First-principles data

Q: What does r2SCAN molecular dynamics give for the recoil ejection of SiCl from the surface of Si(100)(2×1) with H–Si–Si–H dimers after replacement of H by Cl to a coverage of 6.8 × 10¹⁴ atoms/cm² (9.526 eV center-of-mass recoil of SiCl along the outward normal, with its Si atom 1.94 Å below the highest atom and 3 Si-Si bonds to the substrate, cell area 1.18 nm², T = 0 K, one trajectory)?
A: The gain in potential energy (at 9.72 fs) is 0.94 eV, the gain in potential energy (at 20.19 fs) is 2.76 eV, the gain in potential energy (at 33.85 fs) is 4.79 eV, the gain in potential energy (at 50.62 fs) is 6.02 eV, the gain in potential energy (at 69.29 fs) is 6.54 eV and the gain in potential energy (at 91.66 fs) is 6.56 eV.

Task: estimate the r2SCAN molecular dynamics result for one impact of a neutral 6.8 eV Xe atom on clean (111) surface of platinum (polar angle of incidence 45°, impact parameters of 0.44 Å and 1.89 Å with respect to two first-layer Pt atoms, surface temperature 0 K, depth counted downward from the top host atom) (remark: one trajectory, not a mean).
Answer: gain in potential energy (at 348.7 fs) 0.90 eV